Calculations on a (010)-oriented Y$_4$SnTe$_4$ surface (C2/m) (8.6 Å slab) with r2SCAN+SOC yield an ionization potential of 4.25 eV. Calculations on a (101)-oriented LaAuO surface (P4/nmm) (10.6 Å slab) with r2SCAN+D3(BJ)-ATM yield an ionization potential of 4.22 eV. Calculations on the (11-20) surface of YScCSe (R3m) (7.1 Å film) with PBEsol yield an ionization potential of 3.65 eV. Calculations on a (11$\bar{2}$0)-oriented Ac$_2$S$_2$Te surface (P$\bar{3}$m1) (9.7 Å slab) with TASK yield an ionization potential of 4.39 eV.